First-principles data

| compound | space group | theory | remark | mixing enthalpy with respect to Pa-3 GeN₂ and Pa-3 GeP₂ [meV/atom] |
|---|---|---|---|---|
| Ge₂P₃N | No. 4 | PBEsol | doubtful: the cell and its end members may not have kept one structure | 103.3 |